Computed values

1. uncovered (111) face of iridium, surface Ir atom (bonded to 9 Ir, and to Zr of the adsorbate; level with the adsorbate-free surface's top heavy atom) beside intact adsorbed ZrCl4, at a coverage of 0.98/nm²: r²SCAN on r²SCAN+rVV10 geometries initial-state Bader charge of Ir (no core hole) -0.43 e, final-state Bader charge of Ir, including the core-hole charge -0.55 e
2. unsupported 7-cation-layer ZrO2 (210) slab cleaved from the antipolar Pbca phase, Miller indices referred to a 10.1 × 5.3 × 5.1 Å cell, clean surface: r²SCAN+rVV10 (remark: not checked against measurements) diagonal component of the surface stress tensor along the 5.08 Å cell edge (tension positive) -1.74 N/m, tension-positive surface stress at right angles to the cell's 5.08 Å side 3.54 N/m, absolute in-plane shear surface stress parallel to the 5.08 Å cell edge 0.00 N/m
3. the reaction cyclo[C(CHCH3)CHCHCHCH]* → cyclo[C(CHCH2)CHCHCHCH]* + H* on Ru(10-11): optB88-vdW//rev-vdW-DF2 (remark: the same calculation in rev-vdW-DF2 missed its lab check) forward barrier Ea,fwd, referenced to the adsorbed reactant 0.41 eV, energy of the activated complex relative to the reactant in the gas phase -3.32 eV
4. α-Al2O3 (R-3c, no. 167), Cu at an interstitial site (Cu_i), charge state +1, free-carrier scattering neglected, defect concentration 1 × 10²⁰ cm⁻³, T = 300 K, RTA: PBEsol (partly with r²SCAN force constants) + T-matrix and Boltzmann transport (remark: the same calculation in r2SCAN missed its lab check on dopants that give free carriers; the defect's scattering is probably a little low; rough, as an atom is too loosely held to be harmonic) upper cutoff frequency for 50% of the cumulative phonon thermal conductivity 4.2 THz, phonon mean free path at 50% cumulative thermal conductivity 50 nm
5. clean (110) facet of Mo, reaction Al(iBu)3 → C12H26Al* + H* (by C-H scission; Al(iBu)3 = triisobutylaluminium), at a gas pressure of 10 Pa, in a 1.54 nm² simulation cell: transition-state theory on r²SCAN+rVV10 (remark: this method missed its lab check on sticking probabilities; a lower path may exist; assumes that the H is carried off; with estimated vibrations) lg(r_net / s⁻¹) per site, competing pathways excluded, T = 150 °C 4.3, lg(r_net / s⁻¹) per site, competing pathways excluded, T = 250 °C 4.2, lg(r_net / s⁻¹) per site, competing pathways excluded, T = 350 °C 4.2, lg(r_net / s⁻¹) per site, competing pathways excluded, T = 450 °C 4.1
6. gas-phase reaction WHF4 → WF3 + HF: transition-state theory on r²SCAN-D4//PBE0-D3(BJ) (remark: not checked against measurements; the saddle lies below the separated products; the products need a change of spin) log10 of the high-pressure-limit rate constant in s⁻¹ at 200 °C -8.2, log10 of the high-pressure-limit rate constant in s⁻¹ at 300 °C -4.4, log10 of the high-pressure-limit rate constant in s⁻¹ at 400 °C -1.7
7. a-InGaZnO4 surface, OH coverage 6.9 nm⁻², reaction O-SiH3* + H2O → O-SiH2(OH)* + H2 (co-reactant's ligand exchange; following O-H* + SiH3(NiPr2) → O-SiH3* + HNiPr2; the grafted Si is bonded to one O of the surface), 1.16 nm² supercell: HSE06-D3(BJ)//r²SCAN+rVV10 (remark: r2SCAN+rVV10 missed its lab check on barriers; a higher saddle may lie on the way; one patch of a glass that a learned potential made; the barrier may be largely the molecule's release from another site) activation barrier relative to the adsorbed state 1.52 eV, apparent activation energy (TS relative to the separated reactants) 0.46 eV, barrier for the back reaction of the adsorbed products 1.59 eV
8. SiO2 (amorphous, dried, strained exposed Si, 1.4 free OH/nm²), reaction O-H* + RuO4 → O-RuO3(OH)*, at a gas pressure of 10 Pa, in a 1.45 nm² simulation cell: transition-state theory on HSE06-D3(BJ)//r²SCAN+rVV10 (remark: r2SCAN+rVV10 missed its lab check on sticking probabilities; one patch of a glass that a learned potential made; the slab has a lower form; with estimated vibrations) lg(k/s⁻¹) for the reaction starting from the adsorbed state, 250 °C -1.3
9. Hf1 O4 Zr1 (Pc, no. 7), Al substitutional on Zr (Al_Zr), polar orthorhombic phase, Hf and Zr in alternate (001) planes, charge 0, spin 1/2, about C1 symmetry, nucleus: Zr with 7 O at 2.03 to 2.31 Å, 4.79 Å from the atom with the most spin: r²SCAN on HSE06 geometries (remark: a lower, rearranged state exists; the isotropic part is numerically unsure by about 3 MHz; the isotropic part lacks core polarization; in a test radical the isotropic part was over 25% off the all-electron value) a_iso(⁹¹Zr) -2.55 MHz
10. one W atom on a free-standing 1H-MoS2 sheet with an O impurity on one S site of the upper surface: RPBE on r²SCAN+rVV10 geometries (remark: not checked against measurements; the atom pulls one of the sheet's from its place; a trap on the path costs more to leave; assumes that the spin changes freely) ΔE‡ for downward passage through the sheet, relative to the landing site on the upper face 1.68 eV, Ea for penetration of the sheet from below, from the landing site 4.09 eV
11. amorphous MoO3 with 4.1 OH per nm² (a model of molybdenum's native oxide), reaction BuSH → SBu* + H* (by S-H scission; BuSH = butanethiol), 1.46 nm² cell: HSE06-D3(BJ)//r²SCAN+rVV10 (remark: r2SCAN+rVV10 missed its lab check on barriers; from a constrained structure, not a true saddle; one patch of a glass that a learned potential made) activation energy from the adsorbed state 1.29 eV, apparent barrier (transition state vs. separated reactants) 0.46 eV
12. polar orthorhombic (Pca21) HfO2 with La on 6.25% of the cation sites, Y on 6.25% of the cation sites and compensating vacancies on 3.12% of the O sites, stress-free, one quasi-random Hf28La2Y2O62 cell: HSE06 on r²SCAN+rVV10 geometries (remark: not checked against measurements) theoretical band gap Eg (counting any defect levels) 5.42 eV
13. dissociation of adsorbed HCl into adsorbed Cl and H on Rh(111) with 6.0 preadsorbed N atoms per nm², supercell area of 1.01 nm²: optB88-vdW//rev-vdW-DF2 (remark: the same calculation in rev-vdW-DF2 missed its lab check on clean surfaces' barriers; the layer has a lower arrangement that the search missed; the layer rearranges into a lower form than its reference; the clean surface's value is doubtful) transition-state destabilisation relative to the clean surface, both energies referenced to the gas (positive = less stable) -0.12 eV
14. reaction of H3PO4 with Ge(OH)4 in aqueous solution to form H2O and P(O)(OH)2(OGe(OH)3), 1 molar in pure water, molecules treated as undissociated, explicit solvent omitted: DLPNO-CCSD(T)/CBS//B3LYP-D4 plus ωB97M-V/SMD solvation (remark: checked against only a few measurements) reaction Gibbs energy ΔrG at 25 °C 6.2 kJ mol⁻¹
15. Si, complex formed by Li at an interstitial site and a substitutional B dopant (Li_i–B_Si), most favourable atomic arrangement for each defect charge: r2SCAN V_rel (q = 0) -11.3 Å^3, rate of change of formation energy with (001) in-plane biaxial tensile strain at charge 0 87 meV/%, strain derivative of the defect formation energy for uniaxial stress along [110] (tensile strain positive), charge state 0, minimum over defect orientations 33 meV/%, rate of change of the formation energy with uniaxial-stress tensile strain along [110], q = 0, highest value over orientations 48 meV/%
16. elementary step AlHF2* → AlF2* + H* at the Al/Rh-terminated (110) surface of RhAl: rev-vdW-DF2 Al–H distance in the transition state, breaking bond 2.61 Å, transition-state imaginary-mode wavenumber with immobile slab atoms, sign dropped 271 1/cm, q_ads(TS), net Bader charge 0.08 e, zero-point energy contribution to the forward activation barrier -0.04 eV
17. clean AlN(10-10) surface, surface Al atom (bonded to 4 N, and to Al of the adsorbate; 1.1 Å below the adsorbate-free surface's top heavy atom) beside intact adsorbed AlCl3, at a coverage of 1.08/nm²: HSE06 ΔSCF on r²SCAN+rVV10 geometries (remark: its lab check passed, but had no case like this; its calibration, in a metal, may not carry over; at best metastable, as a reacted form is lower) binding energy Eb of the aluminum 2p3/2 level with respect to the vacuum level of the surface without adsorbates (calibrated to one measured line) 77.48 eV
18. gas-phase reaction MoI3 + NH3 → MoI2(NH2) + HI: PBE0-D3(BJ) (remark: not checked against measurements; the barrier from the reactants' complex may be much higher) one-step barrier height in enthalpy at 298 K with respect to the free reactants 62.0 kJ mol⁻¹, ΔS^‡ of the elementary step at 298 K and 1 bar, vs. separated reactants -131 J/(mol K)
19. an adlayer of CHC on Ni/Si-terminated NiSi(111), 1.16 nm² cell: r²SCAN+rVV10//rev-vdW-DF2 (remark: not checked against measurements) E_f per adsorbate at 0.9 nm⁻² (average, referenced to CH4(g) and H2(g)) 3.21 eV
20. freestanding HfO2 membrane with (100) faces and 6 cation layers, derived from the polar oIII polymorph (Pca2_1), bulk P along [001], HCl surface density of 2 per 25 Å² on each of the two faces: HSE06 on r²SCAN+rVV10 geometries (remark: not checked against measurements; sensitive to the arrangement of H; the k-mesh can miss a band edge) ionisation energy I (mean of top and bottom faces) 8.54 eV, electron affinity referenced to the mean vacuum level of the two surfaces 3.44 eV, theoretical band gap Eg (counting any surface states) 5.10 eV
21. pristine β-Ga2O3(010), surface O atom (bonded to 2 Ga, and to Hf of the adsorbate; 0.1 Å above the adsorbate-free surface's top heavy atom) beside the adsorbed product of the step HfCl4 → HfCl3* + Cl*, at a coverage of 0.73/nm²: r²SCAN ΔSCF on r²SCAN+rVV10 geometries (remark: its lab check passed, but had no case like this; the surface is metastable, as it has a lower form; the product may have lower forms) binding energy Eb of the oxygen 1s level with respect to the vacuum level of the surface without adsorbates (calibrated to one measured line) 537.24 eV, O 1s binding energy shift relative to the substrate peak 0.90 eV, O 1s core-level shift excluding final-state screening, relative to the same line of the substrate 1.11 eV, final-state component of the O 1s CLS (referenced to the substrate line) -0.21 eV
22. gaseous BiBr⁻, anion of: bismuth monobromide: ωB97M-V//ωB97X-D3(BJ) ground state multiplicity M 2
23. wurtzite GaN co-doped with Ca (16.7% of cation sites) and Hf (16.7% of cation sites), (0001) growth plane, +2% biaxial strain, one quasi-random Ga32Ca8Hf8N48 simulation cell, free of domain walls: PBEsol (remark: not checked against measurements) piezoelectric tensor component e33 1.92 C/m², piezoelectric tensor component e31 -0.37 C/m², piezoelectric tensor component e15 -0.17 C/m², effective piezoelectric stress coefficient e31,f of a clamped film -1.44 C/m²
24. gas-phase dissociative ionization e⁻ + ZrCl3(NEt2) → ZrCl2(NEt2)⁺ (rearranged) + Cl + 2 e⁻: B2GP-PLYP-D3(BJ)//ωB97X-D3(BJ) (remark: not checked against measurements) thermodynamic energy threshold E_thr at 0 K 11.51 eV